Simulation summary

MnZn3 in P4/mmm, #123 (+1.5% biaxial strain in the (100) plane) was studied in DFT-PBE, where its density of states N(E) averaged over approximately E_F ± 0.4 eV equals 0.447 states/eV per atom, its maximum local spin moment equals 2.834 Bohr magnetons, its ΔE vs. the undeformed cell equals 2.906 meV atom⁻¹ and its average in-plane normal stress (+ tensile, − compressive) equals 2.571 GPa. When unstrained MnZn3 (α) is measured, the ordered moment is 2.5 μB (for Mn, neutron diffraction).
Within LDA+U, NbWTi2O8 in Cm, #8 is found to have a density of states N(E) averaged over approximately E_F ± 0.4 eV of 0.198 states/eV per atom.